Simulation summary

crystal	space group	system	functional	remark	result
FeAu3	I4/mmm	-	HSE06	-	lowest optical phonon frequency at Γ (imaginary shown as negative) 70.42 cm^-1
SrBiAgSe<sub>3</sub>	Cmcm	-	r2SCAN	-	lowest optical phonon frequency at Γ (imaginary shown as negative) 15.69 cm^-1
PdPtH<sub>6</sub>	R-3	+0.8% (10-10) biaxial strain	PBEsol	-	lowest optical phonon frequency at Γ (imaginary shown as negative) 103.4 cm^-1
BaCdAgGe<sub>2</sub>	I-4m2	-	PBEsol	-	lowest optical phonon frequency at Γ (imaginary shown as negative) 49.74 cm^-1; ab-plane electron-phonon resistivity at 300 K 22.79 μΩ·cm; phonon-limited resistivity along the c axis at 300 K 21.14 μΩ·cm; λ<sub>ep</sub> 0.400; electron mean free path λ (300 K) 9.987 nm
Zn6HgS6Se	R3m	-	PBEsol	-	lowest optical phonon frequency at Γ (imaginary shown as negative) 23.83 cm^-1
K<sub>2</sub>TlAsF<sub>6</sub>	R3	-	r2SCAN	-	lowest optical phonon frequency at Γ (imaginary shown as negative) 65.74 cm^-1; average high-frequency dielectric constant 2.513; static refractive index n(0) averaged over directions 1.585; optical birefringence (extraordinary minus ordinary) -0.030
V2TaSn	Cmcm	-1.5% biaxial strain in the (001) plane	HSE06	-	lowest optical phonon frequency at Γ (imaginary shown as negative) 76.31 cm^-1
Ca<sub>2</sub>YS<sub>3</sub>	P-3m1	-1.5% strain applied along the [0001] axis	r2SCAN	-	lowest optical phonon frequency at Γ (imaginary shown as negative) 122.6 cm^-1
LaPtIn<sub>3</sub>	I4mm	+1% (001) biaxial strain	PET-OMAD-S (machine-learned potential)	doubtful: it relaxed to a cell whose proportions differ from the given one's by over 8%	lowest optical phonon frequency at Γ (imaginary shown as negative) 29.39 cm^-1
WRh4	I4/mmm	-	MACE-MPA-0 (machine-learned potential)	-	lowest optical phonon frequency at Γ (imaginary shown as negative) 92.36 cm^-1
CrIr<sub>5</sub>	Cmmm	in the unit cell of CrCu<sub>5</sub>	MACE-MPA-0 (machine-learned potential)	-	lowest optical phonon frequency at Γ (imaginary shown as negative) 141.7 cm^-1
Sc<sub>2</sub>MoGa<sub>5</sub>	I4mm	-	PBEsol	-	lowest optical phonon frequency at Γ (imaginary shown as negative) 68.08 cm^-1; ab-plane electron-phonon resistivity at 300 K 65.81 μΩ·cm; phonon-limited resistivity along the c axis at 300 K 75.02 μΩ·cm; λ<sub>ep</sub> 0.714; electron mean free path λ (300 K) 4.358 nm